Computed values

Bi2STeI2 [Pm]
functional: GLLB-SC
orientationally averaged effective hole mass (harmonic average): 1.648 m_0

orthorhombic LaTiO3 [Pnma], Cd substituting for La, 25% Cd
functional: r2SCAN meta-GGA
DOS within ~0.4 eV of EF: 0.443 states/eV per atom

KAuBr3(1 0 0) slab [C2/m], 5.4 Å thick film
functional: HISS
remark: doubtful: it includes the strain energy of another functional's geometry
E_surf: 0.13 J/m2

Ag3Cu2Al3 [R3m]
functional: r2SCAN meta-GGA
a-axis length: 2.846 Å
unit-cell edge length c: 52.53 Å

SrZn3Ga [I4mm], neutral point defect Zn_{i}, supercell size: 25 atoms
functional: WC
DOS within ~0.4 eV of EF: 0.375 states/eV per atom

NiAu5In4 [C2/m]
functional: MACE-MPA-0 (machine-learned potential)
G_VRH: 18.35 GPa
aggregate Young's modulus Y (VRH): 50.91 GPa
Hill-averaged Poisson ratio: 0.387
isotropic aggregate VP: 2.916 km/s
aggregate shear-wave velocity VS: 1.250 km/s
θD^el: 151.8 K

Ca3La3Sn4 [Amm2], point defect Zr_{La} (site 1 of 2), 1 of 9 replaced
functional: BEEF-vdW
DOS within ~0.4 eV of EF: 0.668 states/eV per atom

KNaTa2O6 [Amm2], neutral point defect v_{O} (2-fold site), 40-atom supercell, elemental reference states
functional: MACE-MPA-0 (machine-learned potential)
formation energy: 5.12 eV

Mg2SiO4 [Cmc21], Cr substituting for Mg (4-fold site), 1 in 12
functional: HSE06 hybrid DFT
calculated largest energy gap near the Fermi level: 4.028 eV
calculated HOMO-LUMO gap: 4.028 eV
total spin moment per cell: 4 Bohr magnetons
largest atomic spin magnetic moment: 3.259 Bohr magnetons
expt.: undoped Mg2SiO4 (forsterite, Pnma): band gap 8.7 eV (300 K, normal-incidence specular reflectance)

Hg2SiTe4 [I-42m], neutral point defect v_{Si}, supercell size: 35 atoms
functional: DFT-LDA
calculated largest energy gap near the Fermi level: 0.316 eV
calculated HOMO-LUMO gap: 0.000 eV

Sr2PtCd3Al4 [P-4m2]
functional: HSE06 hybrid DFT
average volume per atom: 23.1 Å^3/atom

AlSiP3(0 0 1) slab [Pnma], 6.1 Å thick film
functional: SOGGA
ionization potential (IP): 5.10 eV

ScRh6As4 [P-6m2], neutral Rh vacancy (4-fold site), 33-atom cell, from the pure elements
functional: rev-vdW-DF2
remark: doubtful: it includes the strain energy of another functional's geometry
formation energy: 0.15 eV

MnFe2Ni3 [P4/nmm]
functional: DFT-LDA
net magnetic moment μ: 1.34 μ_B/atom

K2RbAuBr2 [Imm2]
functional: DFT (PBEsol)
G_VRH: 6.80 GPa
aggregate Young's modulus Y (VRH): 17.51 GPa
ΔE_mix vs. Immm Rb3AuBr2 and Immm K3AuBr2: 3.059 meV per atom
Hill-averaged Poisson ratio: 0.288
isotropic aggregate VP: 2.428 km/s
aggregate shear-wave velocity VS: 1.324 km/s

NiAg2Al4 [I4mm]
functional: DFT (PBEsol)
remark: without LO-TO splitting
highest-frequency Γ mode without LO–TO splitting: 301 cm-1